DFT results

[rSCAN] bismuth sulphide (Bi2S3), sheet, ε_biax = +3.6% in plane: strain energy per atom = 20.70 meV atom⁻¹, mean in-plane 2D stress (positive = tensile) = 3.146 N/m
[WC] LaTaO4 (Cmc21), +1.2% biaxial strain in the (001) plane: strain energy per atom = 2.758 meV atom⁻¹, average in-plane normal stress (+ tensile, − compressive) = 2.751 GPa
[PET-OMAD-S (machine-learned potential)] PbZrS3 (Pnma, orthorhombic), -3.6% biaxial strain in (010), no Poisson relaxation: strain energy per atom = 15.77 meV atom⁻¹, average in-plane normal stress (+ tensile, − compressive) = -3.464 GPa
[MEAM (force field)] wurtzite AlN (P63mc), +0.5% biaxial strain in the (10-10) plane: strain energy per atom = 0.486 meV atom⁻¹, average in-plane normal stress (+ tensile, − compressive) = 1.497 GPa
[LDA] ordered AlP0.5As0.5 (R3m, rhombohedral), biaxially strained by +3% in the (0001) plane: strain energy per atom = 20.33 meV atom⁻¹, average in-plane normal stress (+ tensile, − compressive) = 4.918 GPa
[GGA-PBEsol] ordered Si0.5Ge0.5 (Pmma, orthorhombic), biaxially strained by -2% in the (010) plane: strain energy per atom = 9.975 meV atom⁻¹, average in-plane normal stress (+ tensile, − compressive) = -3.767 GPa
[SevenNet-0 (machine-learned potential)] ScGaB2N4 (P-42m), +1.6% uniaxial strain along [110]: strain energy per atom = 2.187 meV atom⁻¹, uniaxial stress (tension positive) = 4.755 GPa
[GGA-PBE] TiSiC2 (P3m1, trigonal), uniaxially strained by +0.5% along [0001]: strain energy per atom = 0.136 meV atom⁻¹, uniaxial stress (tension positive) = 0.740 GPa
[MACE-MPA-0 (machine-learned potential)] nickelous carbonate (NiCO3) (R-3c, rhombohedral), sheared by +4.5% between the [11-20] and [1-100] axes: strain energy per atom = 5.116 meV atom⁻¹, shear stress component = 4.008 GPa
[MACE-MPA-0 (machine-learned potential)] ordered Sn0.5GeSi1.5N4 (Pm, monoclinic), biaxially strained by +2.4% in the (001) plane: strain energy per atom = 11.12 meV atom⁻¹, average in-plane normal stress (+ tensile, − compressive) = 5.743 GPa
[GFN1-xTB (tight binding)] gallium monoarsenide (GaAs), uniaxially strained by -3% along [001]: strain energy per atom = 3.567 meV atom⁻¹, uniaxial stress (tension positive) = -1.524 GPa
[r²SCAN] C54 titanium disilicide (Fddd, orthorhombic), biaxially strained by -2.4% in the (010) plane (remark: doubtful: it includes the strain energy of another functional's geometry): strain energy per atom = 15.75 meV atom⁻¹